Computed values

| Compound | Case | Theory | Remark | Adiabatic ionization energy (AIE) [eV] |
|---|---|---|---|---|
| gaseous NiCl(tmeda) | name: chloro(tetramethylethylenediamine)nickel | ωB97M-V//ωB97X-D3(BJ) | not checked against measurements | 6.06 |
| gaseous NbCl4(NHtBu) | name: (tert-butylamido)tetrachloroniobium | PBE0-D3(BJ)//ωB97X-D3(BJ) | not checked against measurements; the ion is at best metastable | 8.45 |
| gaseous SbCl2(NiPr2) | name: dichloro(diisopropylamido)antimony | PBE0-D3(BJ)//ωB97X-D3(BJ) | not checked against measurements; the ion is at best metastable | 7.59 |